Calculated properties

fluorite-type silicon(IV) oxide was studied in non-SCC DFTB (tight binding), where its E − E(P41212) equals 1594 meV per atom.